DFT results

## tungsten (W), -0.75% uniaxial strain along [111]
PBEsol results
density of states within about 0.2 eV of the Fermi level: 0.459 states/eV per atom
mean Fermi velocity: 8.104 10⁵ m/s
energy relative to the unstrained cell: 1.449 meV/atom
uniaxial stress, positive in tension: -3.287 GPa

## In4AlAsSb4 (space group No. 160)
vdW-DF-cx results
density of states within about 0.2 eV of the Fermi level: 0.041 states/eV per atom

## 1T-TaS2 (space group P-3m1), -0.75% uniaxial strain along [11-20]
rMS-RPBEl results
density of states within about 0.2 eV of the Fermi level: 0.493 states/eV per atom
mean Fermi velocity: 5.360 10⁵ m/s

## MoOs3 (space group No. 59), on the lattice of CrOs3
SG4 results
density of states within about 0.2 eV of the Fermi level: 0.709 states/eV per atom

## Ca2MgAg4In3 (space group No. 115)
r²SCAN+rVV10 results
density of states within about 0.2 eV of the Fermi level: 0.502 states/eV per atom

## SrTlO3 (space group No. 221)
SCAN results
density of states within about 0.2 eV of the Fermi level: 0.198 states/eV per atom

## Ag5Zn2 (space group No. 2)
vdW-DF-cx results
density of states within about 0.2 eV of the Fermi level: 0.266 states/eV per atom

## Zr3IrCu2Al3 (space group No. 189), at 12 GPa
PBEsol results
density of states within about 0.2 eV of the Fermi level: 0.780 states/eV per atom